Q: What does r²SCAN give for the vacancy–B complex (V_{N}–B_{Si}) in beta-Si3N4 in P6_3/m (charge +2, on the N site with 3 Si at 1.73 Å, atom: Si with 3 N at 1.66 Å, 2.4 Å from the defect)?
A: The ground-state Bader charge of Si is 2.96 e and the Si Bader charge variation ΔQ with respect to the perfect lattice is -0.12 e.